Computed values

We ran HSE06 on N-on-O substitutional defect near the amorphous SiO₂/amorphous InGaZnO₄ heterointerface (1.1 Å into the amorphous InGaZnO4 from interface 2) (remark: one site in one model; one charge is only metastable; the glass itself may hold the carrier; includes a wider rearrangement of the stack; this method missed its lab check) and found that its (+3/+2) charge transition level above the VBM of amorphous InGaZnO₄ is -0.06 eV.